Simulation summary

gaseous Ni(MeCp)F, name: fluoro(methylcyclopentadienyl)nickel by ωB97M-V//ωB97X-D3(BJ) -> spin multiplicity of the ground state 3
gaseous PH2(OMe) by PBE0-D3(BJ) -> R(P-H), central atom-ligand 1.433 angstrom, R(P-O), central atom-ligand 1.635 angstrom, IAO charge on the central P 0.49 e, Bader partial charge on the P centre 1.82 e
Ru growth on Ru(0001) by thermal ALD with sequential exposures to Ru(CH₂CHCH₂)₂(1,5-COD) and O₃, doses: 10 Pa for 2 s then 100 Pa for 10 s, with 5 s purges, cod: 1,5-cyclooctadiene by a mean-field microkinetic model on RPBE//rev-vdW-DF2 (worse than guessing on published processes) (remark: this model missed its lab check; the model has no sink for the precursor's carbon, so any that stays limits growth; no growth of Ru, with solid RuO2 favoured; that may be false, as this functional puts deposition too far uphill) -> net Ru gain per ALD cycle at a substrate temperature of 100 °C 0.00 atoms/nm², net Ru gain per ALD cycle at a substrate temperature of 200 °C 0.00 atoms/nm², net Ru gain per ALD cycle at a substrate temperature of 300 °C 0.00 atoms/nm²
a free-standing (011) film of 4 cation layers cut from polar orthorhombic (Pca21) Hf0.5Zr0.5O2, polar axis c, Hf and Zr in alternate planes, with 3 H2O taken up on each face and 1 × (H⁺ taken off on the positive face and H⁺ added on the negative face) per 37 Å² cell by PBEsol on r2SCAN+rVV10 geometries (remark: not checked against measurements) -> surface energy σ (mean of both faces, relative to the crystal and free H2O at 0 K) -0.22 J/m², relative energy (references: bulk monoclinic P21/c and free H₂O, 0 K) -73.5 meV per cation, energy of the parent bulk crystal relative to the bulk monoclinic (P21/c) phase 55.2 meV per cation, H₂O uptake energy per cell with respect to the clean slab (negative values favor uptake) -8.842 eV
CH₃CH(CH₃)O-covered Si-terminated TiSi(210) surface (cell axes b < c < a), cell cross-section 0.97 nm^2 by rev-vdW-DF2 -> surface work function at 4.1 adsorbates/nm² 3.62 eV, mean net charge per adsorbate from Bader analysis, coverage 4.1 per nm² -0.52 e, surface work function at 5.1 adsorbates/nm² 3.45 eV, mean net charge per adsorbate from Bader analysis, coverage 5.1 per nm² -0.61 e
quartz (SiO₂) in P3₂21, O–Ge complex (Oᵢ–Ge_Si), charge -1, spin 1/2, about C1 symmetry, nucleus: Si with 4 O at 1.60 to 1.62 Å, 4.25 Å from the atom with the most spin by HSE06 hybrid DFT -> spin-up minus spin-down electron count in the atom's Voronoi cell -0.001 electrons
HNMe2 adsorbed on bare NiAl(110), molecular adsorption, coverage 1.08 nm⁻² by vdW-DF2 -> shortest N_ads–Al_surf bond distance 2.20 angstrom
formation of SiIOC(CH₃)(CHC(CH₃)(O))* and I* from SiI₂OC(CH₃)(CHC(CH₃)(O))* on the IrSi(011) surface terminated by Si atoms (axes chosen so that b < a < c) by rev-vdW-DF2 (remark: this method missed its lab check) -> intrinsic activation energy of the surface step, from the adsorbed reactant 0.20 eV
Y,Ti-codoped polar orthorhombic (Pca2_1) ZrO₂ with Y on 6.25% and Ti on 3.12% of the cation sites and compensating vacancies on 1.56% of the O sites, zero external stress, single Zr₂₉Y₂TiO₆₃ SQS cell, concerted ferroelectric switching by O migration across the cation layers via Pbcm by r2SCAN meta-GGA (remark: the same calculation in r2SCAN+rVV10 missed its lab check; real films switch at far lower fields) -> intrinsic coercive field from the maximum slope of the switching path, forward 14.1 MV/cm, backward-switching intrinsic Ec, from the steepest gradient of the energy–polarization path 15.1 MV/cm
LiPt in P6̄m2 by r2SCAN meta-GGA (remark: not checked against measurements) -> Li s-state weight in the summed PDOS at EF 20 %, Li p contribution to the projected density of states at the Fermi level 2 %, Pt s-state weight in the summed PDOS at EF 7 %, Pt p contribution to the projected density of states at the Fermi level 5 %, Pt d contribution to the projected density of states at the Fermi level 66 %
an isolated pair of neutral Rb and Pd atoms, lowest electronic state found, head-on collision, by centre-of-mass energy by scalar-relativistic ωB97M-V (remark: not checked against measurements) -> classical turning point at 1000 eV 0.665 angstrom, classical turning point at 3000 eV 0.4716 angstrom
low-density a-InGaZnO₄ (ρ = 4.75 g/cm³), O atom (bonded to 2 In and 1 Ga; 3.47 Å from the defect) at an O vacancy (charge +2; the missing O was bonded to 2 In and 1 Ga; nearest metals Ga at 1.7 Å, In at 2.5 Å, In at 2.7 Å, Zn at 3.1 Å and In at 3.4 Å) by LAK on r2SCAN geometries (remark: such values missed their lab check; a learned potential made the glass) -> NQCC C_Q for ¹⁷O 3.79 MHz
CaRhSn₂ in Cmcm, r2SCAN cell and atomic positions, with b > c > a by LAK -> specific Sharvin conductance, (001) plane 0.355 ×10¹⁵ S/m², specific Sharvin conductance, (100) plane 0.438 ×10¹⁵ S/m², specific Sharvin conductance, (010) plane 0.296 ×10¹⁵ S/m², specific Sharvin conductance, (110) plane 0.425 ×10¹⁵ S/m², specific Sharvin conductance, (101) plane 0.424 ×10¹⁵ S/m², specific Sharvin conductance, (011) plane 0.355 ×10¹⁵ S/m²
a shorted capacitor of polar (Pca21) Hf0.5Zr0.5O2 (001) between W(110) electrodes, 4 cation planes thick, ordered alloy, bcc W strained to fit the film, abrupt single-domain model, polarization counted from cubic fluorite, at the interface that the polarization points toward by r2SCAN+rVV10 (remark: not checked against measurements) -> surface density of contacts between the film's Hf and the electrode's W 15.1 per nm², d_min(Hf_film–W_electrode) 2.83 angstrom, mean contact distance between the film's hafnium and the electrode's tungsten atoms 3.29 angstrom
amorphous indium-zinc oxide (1:3 In:Zn), O atom (bonded to 1 In and 4 Zn; 3.57 Å from the defect) at an O vacancy (charge 0; the missing O was bonded to 2 In and 2 Zn; nearest metals Zn at 1.6 Å, Zn at 1.8 Å, In at 1.9 Å, In at 2.8 Å and Zn at 2.9 Å) by r2SCAN meta-GGA (remark: such values missed their lab check; a learned potential made the glass) -> NQCC C_Q for ¹⁷O -1.29 MHz, asymmetry parameter of the nuclear quadrupole interaction 0.35
aq. H₂O₂ oxidation of Al(OH)₂(H₂O)-SbH₂ (Al-Sb bond, AlSb cluster model), 1 M etchant, +3 explicit H2O, multi-step oxidation by LC-ωPBE-D3(BJ)/SMD//B3LYP-D4 (remark: this method missed its lab check; the change with temperature is unreliable; the metal has fewer neighbors than in many solids, so may react far more easily than its film; the metal may hold too few waters; ωB97M-V's barriers on metals are below measured ones) -> log10 of the reaction rate per bond in 1/s from the Eyring equation at 80 °C with 1 M etchant 1.6
C/Al(111) (fcc) with one C adatom per cell, slab cell with in-plane area A = 111 Å^2 by PBEsol + Boltzmann transport (remark: the same calculation in r2SCAN missed its lab check) -> diffusivity of surface scattering, 1 - p (0 if perfectly specular) 0.660, dρ/d(1/t) per surface in the thick-film limit 5.89 μΩ cm nm, diffuse surface scattering cross section per defect 18.8 Å², excess ρ·t over the clean surface for a normalized defect density of 1 nm⁻² 1.68 μΩ cm nm
amorphous SiOCN containing 11 atomic percent hydrogen (modeled as Si₄₀O₄₀N₁₈C₁₀H₁₄), reaction Si-C + H2O → Si-OH + H-C of one molecule with one Si-C bond, one representative bond, r = 1.86 Å, attacked atom Si (neighbors O ×2, N ×1, C ×1), leaving atom C (neighbors H ×2, Si ×2, angles to the bond 109°/110°/112°) by r2SCAN+rVV10 (remark: the glass is a bond-switching model) -> calculated Γ-point band gap of the cell before the molecule is introduced 4.68 eV, calculated Eg(Γ) of the cell in the reactant complex 4.72 eV, calculated transition-state band gap at Γ 4.55 eV, calculated zone-centre energy gap of the cell at the product geometry 4.69 eV
interstitially incorporated In in amorphous Si₂N₂O, most stable site in each amorphous cell, cell-averaged by r2SCAN meta-GGA (remark: not checked against measurements; a learned potential made the glass; the guest binds to a flaw of the glass in some cells; inside a band) -> (2+/3+) thermodynamic transition level above the valence band edge -0.42 eV, (+/2+) thermodynamic transition level above the valence band edge -0.03 eV
SiF₂I₂* → SiFI₂* + F* on C49 TiSi₂(021) (Si-terminated, a < c < b setting) by rev-vdW-DF2 (remark: not checked against measurements) -> reaction energy for separately adsorbed reactants and products -0.63 eV
baddeleyite-type HfO₂, substitutional vanadium on the Hf site, spin-polarized, total moment 1 μB at charge state 0 and 2 μB at charge state -1 by HSE06 hybrid DFT -> (-/0) thermodynamic transition level above the valence band edge 2.47 eV, (-/0) thermodynamic transition level below the conduction band edge 3.25 eV
GaN in F4̄3m, glide on (110) with slip vector 1/2[11̄0] by r2SCAN meta-GGA (remark: not checked against measurements) -> γus (normal relaxation only) 3162 mJ/m², fraction of the full slip at which the generalized stacking fault energy peaks, relaxed only along the normal 0.5, ideal shear strength (atoms relaxed only normal to the slip plane) 32.91 GPa
gas-phase reaction CoCp2 + Si(OH)(NH2)3 → Co(OSi(NH2)3)Cp + CpH, second reactant: a molecular model of a silanol on nitride; surface modeled: silicon nitride by transition-state theory with Eckart tunneling on PW6B95-D3(BJ)//ωB97X-D3(BJ) (remark: not checked against measurements; another of the model's groups binds in the highest saddle, which may lie too low; needs a change of spin, so may be far slower) -> log₁₀ k∞(100 °C) on the quartet PES (k∞ in cm³ molecule⁻¹ s⁻¹) -22.8, log₁₀ k∞(200 °C) on the quartet PES (k∞ in cm³ molecule⁻¹ s⁻¹) -21.2, log₁₀ k∞(300 °C) on the quartet PES (k∞ in cm³ molecule⁻¹ s⁻¹) -20.1, log₁₀ k∞(400 °C) on the quartet PES (k∞ in cm³ molecule⁻¹ s⁻¹) -19.3
hydrogen-containing amorphous carbon (36 at.% H, cell formula C₉₆H₅₄), reaction C=C + HF → C(F)-CH of one molecule with one C=C bond, at one 1.35 Å bond picked as typical, with the attacked C bonded to 3 C, and the double bond's other C to 1 H and 2 C at angles of 120° and 124° to the bond by PBE0-D3(BJ) on r2SCAN+rVV10 geometries (remark: barely checked against measurements; the glass is a bond-switching model; probably about 0.2 eV too low, to judge by coupled cluster on molecules) -> transition state energy ETS (referenced to the free gas and pristine glass) 2.05 eV, activation energy Ea from the lowest-energy pre-reaction state at the bond 2.36 eV